First-principles data

At the rev-vdW-DF2 level, Ti_4 on bare Si(100)-p(2×2) featuring buckled surface dimers, no passivation (lowest form found, unreacted with the surface) (remark: the same calculation in r2SCAN+rVV10 missed its lab check; may include a change of the surface itself; an atom lies within the surface; a much lower form may have been missed; the flat form isn't level) shows a binding energy per atom against isolated adatoms (positive if bound) of -0.02 eV, an energy per atom relative to the bulk metal of -0.01 eV and a binding energy per atom against free atoms (positive if bound) of 5.39 eV. At the r2SCAN+rVV10 level, a 3-atom Pt cluster on Cu(100) (lowest form found, unreacted with the surface) (remark: this method missed its lab check) shows a binding energy per atom against isolated adatoms (positive if bound) of 0.32 eV, an energy to detach one atom as an isolated adatom of 0.73 eV, an energy per atom relative to the bulk metal of 0.38 eV and a binding energy per atom against free atoms (positive if bound) of 5.73 eV. According to rev-vdW-DF2, a 3-atom Co cluster on Si0.5Ge0.5(100)-(2×1), with one H on each dimer atom (lowest form found, including any reaction with the surface) (remark: the same calculation in r2SCAN+rVV10 missed its lab check; an atom lies within the surface; includes the cost of raising sunken adatoms to the surface; it reacts with the surface, and a lower structure may well be missing; its magnetic state differs between methods) has a binding energy per atom against isolated adatoms (positive if bound) of 0.51 eV. According to rev-vdW-DF2, a 6-atom W cluster on the hydroxylated α-Al2O3(0001) surface (bridging OH density 15.3 nm⁻²) (lowest form found, unreacted with the surface) (remark: the same calculation in r2SCAN+rVV10 missed its lab check; rests on an intact structure that is metastable against reacting with the surface) has a binding energy per atom against isolated adatoms (positive if bound) of 4.16 eV, an energy per atom relative to the bulk metal of 3.31 eV, a binding energy per atom against free atoms (positive if bound) of 5.42 eV, an energy to split into adsorbed clusters of 4 and 2 atoms of 6.72 eV and an energy to split into adsorbed clusters of 3 and 3 atoms of 6.67 eV. At the rev-vdW-DF2 level, a 4-atom Mo cluster on the β-Si3N4(10-10) surface with NH2 and NH groups at 4.5 and 4.5 per nm², respectively (lowest form found, unreacted with the surface) (remark: the same calculation in r2SCAN+rVV10 missed its lab check; may include a change of the surface itself; rests on an intact structure that is metastable against reacting with the surface) shows a binding energy per atom against isolated adatoms (positive if bound) of 3.06 eV, an energy per atom relative to the bulk metal of 2.96 eV, a binding energy per atom against free atoms (positive if bound) of 3.80 eV and an energy to split into adsorbed clusters of 2 and 2 atoms of 2.85 eV. According to r2SCAN+rVV10, a 5-atom Pd cluster on monolayer MoS2 (lowest form found, unreacted with the surface) (remark: this method missed its lab check) has a binding energy per atom against isolated adatoms (positive if bound) of 0.26 eV, an energy to detach one atom as an isolated adatom of 0.42 eV, a binding energy per atom against free atoms (positive if bound) of 2.91 eV and an energy to split into adsorbed clusters of 3 and 2 atoms of 0.66 eV. According to PBEsol, a 3-atom Mo cluster on α-cristobalite SiO2(101) with 2.4 OSiMe3 and 2.4 OH per nm² (lowest form found, unreacted with the surface) (remark: the same calculation in r2SCAN+rVV10 missed its lab check; an atom lies within the surface; may include a change of the surface itself; rests on an intact structure that is metastable against reacting with the surface; the program warned about an electronic state) has a binding energy per atom against isolated adatoms (positive if bound) of 2.67 eV and an energy to detach one atom as an isolated adatom of 3.11 eV. At the r2SCAN+rVV10 level, Co_3 on monolayer h-BN (lowest form found, unreacted with the surface) (remark: this method missed its lab check) shows a binding energy per atom against isolated adatoms (positive if bound) of 1.10 eV, an energy to detach one atom as an isolated adatom of 1.59 eV and a binding energy per atom against free atoms (positive if bound) of 1.85 eV.